DFT results

According to DFT (r2SCAN), Lu$_{3}$YMg$_{2}$Cd$_{2}$ intermetallic [P$\bar{4}$m2] has a theoretical density of 7.29 g/cm3, an E$_{hull}$ (compound itself excluded from the hull) of 9 meV/atom, a cohesive energy of 3.03 eV/atom and a N(E$_{F}$) of 0.84 per eV per atom.

According to r2SCAN+U+rVV10, Ti2SeBr4 [C2/m] has a theoretical density of 4.35 g/cm3 and an E$_{hull}$ (compound itself excluded from the hull) of 95 meV/atom.

At the r2SCAN+rVV10 level, the europium copper scandium telluride EuCuScTe$_{3}$ [Cmcm] shows a theoretical density of 6.65 g/cm3, an E$_{hull}$ (compound itself excluded from the hull) of -7 meV/atom and a cohesive energy of 4.33 eV/atom.

At the DFT-PBEsol level, the potassium copper sulfide KCu$_{2}$S$_{2}$ [I4/mmm] shows a theoretical density of 4.14 g/cm3 and a N(E$_{F}$) of 0.57 per eV per atom.

At the r2SCAN+U level, K2Co2O5 [Fdd2] shows a theoretical density of 3.23 g/cm3.

According to r2SCAN+rVV10, the calcium magnesium telluride CaMgTe$_{2}$ [I$\bar{4}$2d] has a theoretical density of 3.48 g/cm3, an E$_{hull}$ (compound itself excluded from the hull) of 180 meV/atom and a cohesive energy of 3.56 eV/atom.

At the DFT-PBE level, the lithium calcium phosphide LiCaP [Pnma] shows a theoretical density of 2.26 g/cm3, an E$_{hull}$ (compound itself excluded from the hull) of -80 meV/atom and a cohesive energy of 3.39 eV/atom.

According to DFT (r2SCAN), AgNbO3 [P-62m] has a theoretical density of 5.80 g/cm3, an E$_{hull}$ (compound itself excluded from the hull) of 28 meV/atom and a cohesive energy of 5.63 eV/atom. In experiments on AgNbO3 (phase not stated), the density is 6.8 g/cm³ (theoretical (X-ray) density).

At the r2SCAN+rVV10 level, the sodium telluride NaTe [Pbam] shows a theoretical density of 4.43 g/cm3, an E$_{hull}$ (compound itself excluded from the hull) of 46 meV/atom and a cohesive energy of 2.62 eV/atom.

At the DFT (r2SCAN) level, the barium cobalt oxide Ba$_{2}$Co$_{2}$O$_{5}$ [I4/mmm] shows a theoretical density of 6.31 g/cm3, a cohesive energy of 5.02 eV/atom and a N(E$_{F}$) of 0.303 per eV per atom.

According to r2SCAN+rVV10, the rubidium cadmium gold selenide RbCdAuSe$_{2}$ [Cmme] has a theoretical density of 6.43 g/cm3, an E$_{hull}$ (compound itself excluded from the hull) of -2 meV/atom and a cohesive energy of 3.07 eV/atom.

At the r2SCAN+U+rVV10 level, the lithium rhodium oxide LiRhO$_{2}$ [Cmc2$_{1}$] (spin-unpolarized) shows a theoretical density of 6.21 g/cm3.

According to DFT-PBE, the cesium lutetium oxide CsLuO$_{2}$ [P6$_{3}$/mmc] has a theoretical density of 7.81 g/cm3, an E$_{hull}$ (compound itself excluded from the hull) of 21 meV/atom and a cohesive energy of 5.35 eV/atom. Experimentally, CsLuO2 (phase not stated) has a density of 7.8 g/cm³.

According to DFT (r2SCAN), the potassium tantalum selenide K$_{3}$TaSe$_{4}$ [I$\bar{4}$3m] (spin-unpolarized) has a theoretical density of 3.92 g/cm3 and a cohesive energy of 3.90 eV/atom.

At the DFT-PBE level, the calcium titanium nickel antimonide CaTiNi$_{2}$Sb$_{2}$ [P$\bar{4}$m2] shows a theoretical density of 6.37 g/cm3, an E$_{hull}$ (compound itself excluded from the hull) of -11 meV/atom and a cohesive energy of 4.30 eV/atom.

According to DFT (r2SCAN), the lanthanum copper manganese oxide LaCu$_{3}$Mn$_{4}$O$_{12}$ [P$\bar{1}$] has a theoretical density of 6.29 g/cm3, an E$_{hull}$ (compound itself excluded from the hull) of 38 meV/atom, a cohesive energy of 5.00 eV/atom and a N(E$_{F}$) of 0.19 per eV per atom.

At the DFT (r2SCAN) level, the sodium lithium barium fluoride NaLiBa$_{2}$F$_{6}$ [P4/mbm] shows a theoretical density of 4.99 g/cm3, an E$_{hull}$ (compound itself excluded from the hull) of 39 meV/atom and a cohesive energy of 4.90 eV/atom.

According to DFT (r2SCAN), the niobium gold beryllium germanide Nb$_{5}$AuBeGe [Fmmm] has a theoretical density of 9.39 g/cm3, a cohesive energy of 5.69 eV/atom and a N(E$_{F}$) of 0.73 per eV per atom.

At the r2SCAN+rVV10 level, the sodium lithium nitride NaLiN [I4/mmm] shows a theoretical density of 1.46 g/cm3, an E$_{hull}$ (compound itself excluded from the hull) of 284 meV/atom, a cohesive energy of 2.52 eV/atom and a N(E$_{F}$) of 0.23 per eV per atom.

According to DFT (r2SCAN), YMgSi [P-62m] has a theoretical density of 3.62 g/cm3, an E$_{hull}$ (compound itself excluded from the hull) of 93 meV/atom, a cohesive energy of 4.06 eV/atom and a N(E$_{F}$) of 0.39 per eV per atom.

At the DFT (r2SCAN) level, ScCoNi$_{2}$ intermetallic [P6$_{3}$/mmc] shows a theoretical density of 7.30 g/cm3, an E$_{hull}$ (compound itself excluded from the hull) of 142 meV/atom, a cohesive energy of 4.74 eV/atom and a N(E$_{F}$) of 0.67 per eV per atom.

According to r2SCAN+rVV10, Ba$_{2}$AsP$_{5}$ [Cm] has a theoretical density of 4.23 g/cm3, an E$_{hull}$ (compound itself excluded from the hull) of 42 meV/atom and a cohesive energy of 3.95 eV/atom.

At the DFT (r2SCAN) level, the calcium vanadium oxide CaV$_{2}$O$_{5}$ [C2/c] shows a theoretical density of 3.78 g/cm3, an E$_{hull}$ (compound itself excluded from the hull) of 13 meV/atom, a cohesive energy of 6.11 eV/atom and a N(E$_{F}$) of 0.26 per eV per atom.

According to r2SCAN+rVV10, the cesium potassium nickel oxide Cs$_{4}$K$_{2}$Ni$_{2}$O$_{7}$ [P$\bar{1}$] has a theoretical density of 4.52 g/cm3, an E$_{hull}$ (compound itself excluded from the hull) of 44 meV/atom and a cohesive energy of 3.62 eV/atom.